DFT results

## MgMnTe₂ (space group P3m1)
GGA-PBEsol results
remark: not the ground state
elastic constant C33: 59.43 GPa
elastic constant C44: 9.00 GPa
maximum spin magnetic moment on a single atom: 4.173 Bohr magnetons

## ordered ZnTe₀.₇₅S₀.₂₅ (space group P4̄3m), (001) biaxial strain, ε = -2.4%
rSCAN results
theoretical smallest valence-to-conduction band gap at the same k-point: 1.563 eV

## GaB3N2P2 (space group P3m1)
r2SCAN+rVV10 results
remark: doubtful: it includes the strain energy of another functional's geometry
formation enthalpy: 0.1 eV atom⁻¹

## cubic Cs₃Sb, uniaxially strained by -2.4% along [110]
RPBE results
remark: doubtful
directionally averaged hole effective mass (harmonic mean): 0.711 m_e

## Hf2Zr3O10 (space group R-3m), at 7.5 GPa
GGA-PBE results
unit-cell edge length a: 3.571 Å
length of lattice vector c: 43.74 Å
D_calc: 8.152 g cm⁻³
nearest-neighbor distance averaged over all atoms: 2.180 Å
distance from zirconium to the closest atom in its first coordination shell: 2.190 Å
first-shell Zr bond distance (max.): 2.202 Å

## HfTaTiSi6 (space group P2)
GGA-PBEsol results
D_calc: 7.229 g cm⁻³
nearest-neighbor distance averaged over all atoms: 2.580 Å
unit-cell edge length a: 4.777 Å
lattice parameter b: 6.648 Å
length of lattice vector c: 4.792 Å
lattice parameter β (conventional cell): 119.7 °

## YLu₂ScO₆ (space group R3)
PET-OMat-S (machine-learned potential) results
cell volume per atom: 14 Å³ per atom

## Se (space group P3121)
PBEsol+D3 results
isotropic shear modulus μ (Hill approximation): 25.89 GPa
polycrystalline Young's modulus (Hill): 63.77 GPa
elastic constant C11: 56.81 GPa
elastic constant C12: 15.71 GPa
elastic constant C13: 33.70 GPa
experiment: Se (amorphous): shear modulus 3.74 GPa (glass, listed for glass transition range), Young's modulus 9.62 GPa

## BiSbSTe2 (space group Cm)
PBE+D3(BJ) results
theoretical smallest valence-to-conduction band gap at the same k-point: 0.257 eV

## B₃P₂As (space group Imm2)
GGA-PBEsol results
lowest zone-center optical phonon frequency (negative if imaginary): 217.5 cm-1

## ordered HgSe₀.₂₅Te₀.₇₅ (space group P4̄m2)
r²SCAN results
bulk modulus K: 42 GPa

## Pb₃MgO₄ (space group P4/mmm)
DFT-LDA results
theoretical energy band gap: 0.0 eV

## BaK₂S₂ (space group P3̄m1), uniaxially strained by +1% along [112̄0]
GGA-PBEsol results
strain-induced change in total energy: 0.277 meV atom⁻¹
uniaxial stress σ (positive in tension): 0.346 GPa

## WZrSiGe (space group Pmm2)
GGA-PBEsol results
cell volume per atom: 17 Å³ per atom

## LiMg14SbO16 (space group P4/mmm), +0.75% biaxial strain in the (110) plane
GGA-PBEsol results
strain-induced change in total energy: 1.011 meV atom⁻¹
average in-plane stress (tensile positive): 2.501 GPa

## RuCo (space group Pm-3m)
PET-OMat-S (machine-learned potential) results
remark: doubtful: the cell is unstable against strain in DFT
elastic constant C11: 175.2 GPa
elastic constant C12: 239.6 GPa
elastic constant C44: 148.2 GPa